Calculated properties

* orthorhombic InAlPAs (Pmn2_1, orthorhombic): PET-OMat-S (machine-learned potential) average volume per atom 24.8 Å³/atom